{"formula": "NiAgIn₄", "sg": "No. 123", "xc": "r2SCAN", "lightness (L*)": 87, "color coordinate a*": -5, "CIELAB b*": -5, "CIE 1976 a,b chroma": 7}
{"formula": "BaAg₂Sn₂", "sg": "No. 129", "xc": "r2SCAN", "lightness (L*)": 71, "color coordinate a*": 13, "CIELAB b*": -1, "CIE 1976 a,b chroma": 13}
{"formula": "RaReO₄", "sg": "No. 88", "xc": "r2SCAN", "heat of formation [eV per atom]": -2.30}
{"formula": "BaCuFeCmO₅", "sg": "No. 99", "xc": "HSE06", "calculated Eg [eV]": 2.40}
{"formula": "SrNiCuSi", "sg": "No. 187", "xc": "r2SCAN", "wavelength of the reflectance dip [nm]": 530, "reflectivity at the bottom of the spectral dip [%]": 45}
{"formula": "Y2PtZn", "sg": "Fm-3m", "xc": "r2SCAN", "Y-4d N(EF) per eV per Y atom": 0.50, "Pt-5d N(EF) per eV per Pt atom": 0.18, "Zn-3d N(EF) per eV per Zn atom": 0.008}
{"formula": "Pt8Ge2B", "sg": "C2/m", "xc": "r2SCAN", "heat of formation [eV per atom]": -0.23}
{"formula": "Fe₇ZnAl₄", "sg": "No. 164", "xc": "r2SCAN", "ρ [g/cm3]": 6.22}
{"formula": "ZrCo₄Ge₆", "sg": "No. 121", "xc": "r2SCAN", "shortest Co–Ge distance [Å]": 2.27, "shortest Zr–Co distance [Å]": 2.83}
{"formula": "Ba₄Cu₃Au", "sg": "No. 25", "xc": "r2SCAN", "interband imaginary permittivity ε″ at 3 eV": 6.7, "interband imaginary permittivity ε″ at 5 eV": 3.0}
{"formula": "Na2Al2Sb3", "sg": "P21/c", "xc": "HSE06", "calculated Eg [eV]": 1.22}
{"formula": "Ba7Sr4Ca", "sg": "C2/m", "xc": "r2SCAN", "net magnetization [μB per atom]": 0.00}
{"formula": "La₂MnGe₃", "sg": "No. 69", "xc": "r2SCAN", "ωp [eV]": 1.78, "rms band velocity at the Fermi level [×10⁵ m/s]": 2.61, "ρ0λ product [×10⁻¹⁶ Ω m²]": 42.0, "ωp,min [eV]": 1.71, "ωp,max [eV]": 1.89, "ρ0λ along the best axis [×10⁻¹⁶ Ω m²]": 37.0}
{"formula": "La₂IrPd₃Ga₄", "sg": "No. 115", "xc": "r2SCAN", "interband imaginary permittivity ε″ at 0.5 eV": 78, "interband imaginary permittivity ε″ at 0.75 eV": 52, "interband imaginary permittivity ε″ at 1 eV": 43, "interband imaginary permittivity ε″ at 1.25 eV": 27, "interband imaginary permittivity ε″ at 1.5 eV": 19, "interband imaginary permittivity ε″ at 2 eV": 16}
{"formula": "Hf₄FeCo₂", "sg": "No. 166", "xc": "r2SCAN", "Fe-projected spin moment magnitude from a calculation with spin-orbit coupling [μB]": 1.01, "Co-projected spin moment magnitude from a calculation with spin-orbit coupling [μB]": 0.91}
{"formula": "Sc₆SiP₂Se₃", "sg": "No. 12", "xc": "r2SCAN", "second-order elastic constant C11 [GPa]": 193, "second-order elastic constant C12 [GPa]": 35.7, "second-order elastic constant C13 [GPa]": 39.5, "second-order elastic constant C22 [GPa]": 168, "second-order elastic constant C23 [GPa]": 67.6, "second-order elastic constant C33 [GPa]": 162}